Mg3SSe2 (Immm), (100) surface, 9.5 Å film
functional: GGA-PBEsol
ionization energy: 4.86 eV

CsSbF4 (cesium tetrafluoroantimonate(III)) (C2), (100) surface, 7.5 Å thick layer
functional: HSE03
ionization energy: 7.39 eV

ordered Ga0.5Al1.5NP (P3m1), (11-20) surface, 7.0 Å thick layer
functional: GAM
ionization energy: 5.33 eV

Cu2ZrS3 (P21/m), sheet, 1 layer
functional: BEEF-vdW
ionization energy: 5.64 eV

NaRbSe (P4/nmm), (100) surface, 12.0 Å thick layer
functional: r²SCAN
ionization energy: 3.89 eV

V2SiN2S2 (P-6m2), (11-20) surface, 6.0 Å film
functional: r²SCAN
ionization energy: 5.66 eV

BeZnTe2 (P3m1), (11-20) surface, 10.3 Å film
functional: HSE12s
ionization energy: 5.79 eV

Pt2SnTiSe8, ultrathin sheet
functional: mBEEF
ionization energy: 5.83 eV

FeLiCl4 (I-4), (100) surface, 5.6 Å thick layer
functional: GGA-PBEsol
ionization energy: 7.46 eV

LuBiO3 (Pnma), (100) surface, 9.1 Å film
functional: r²SCAN+D3(BJ)
ionization energy: 5.68 eV

RhAsTe (P2_1/c), (010) surface, 6.2 Å thick layer
functional: GGA-PBEsol
ionization energy: 4.69 eV

SnZrS4, ultrathin sheet
functional: GGA-PBEsol
ionization energy: 6.52 eV